First-principles data

## wurtzite aluminium nitride [P6$_{3}$mc, #186], substitutional tungsten on the aluminum site, charge -1, spin 2, about Cs symmetry, nucleus: Al with 4 N at 1.85 to 1.91 Å, 3.07 Å from the atom with the most spin
DD-PBE0 on HSE06 geometries results
remark: sensitive to the k-mesh; the isotropic part lacks core polarization
isotropic ²⁷Al hyperfine coupling a: 8.22 MHz
axial ²⁷Al hyperfine coupling b (A∥ = a + 2b): 0.79 MHz

## α-Al2O3 [R-3c], F on O's site next to Zn on Al's site, charge -1, spin 1/2, about C1 symmetry, nucleus: Al with 6 O at 1.85 to 1.98 Å, 4.71 Å from the atom with the most spin
DD-PBE0 on HSE06 geometries results
remark: this charge is never the stable one; the isotropic part lacks core polarization
isotropic ²⁷Al hyperfine coupling a: 41.0 MHz
axial ²⁷Al hyperfine coupling b (A∥ = a + 2b): 1.64 MHz